Calculated properties

| formula | case | theory | remark | orientationally averaged static dielectric constant, clamped cell | static ε33^S/ε0 (axis 3 along both the film normal and the fourfold axis) | smallest principal value of εr^S (static) | intermediate principal static κ at fixed strain | maximum principal static dielectric constant, strain-clamped |
|---|---|---|---|---|---|---|---|---|
| Mg-doped, O-deficient tetragonal HfO₂ (P42/nmc) with Mg on 3.12% of cation sites and compensating vacancies on 1.56% of O sites | in-plane lattice fixed to the polar phase's (001) plane at -3% biaxial strain, most stable orientation of this phase, one Hf₃₁MgO₆₃ special quasirandom structure | DFT (PBEsol) | the same calculation in r2SCAN+rVV10 missed its lab check; the tetragonal cell is distorted, and is tetragonal only on average | 29.4 | 19.5 | 19.5 | 28.3 | 40.3 |